RPBE ΔSCF on r2SCAN+rVV10 geometries run on Mo(110) (clean surface), surface Mo atom (bonded to H and 10 Mo, and to C of the adsorbate; level with the adsorbate-free surface's top heavy atom) beside intact adsorbed MeCHO, 0.89 nm⁻² coverage finished: Mo 3d5/2 BE (vs. E_F, one-point calibration to experiment) = 227.72 eV, Mo 3d5/2 core-level shift with respect to the substrate line = -0.18 eV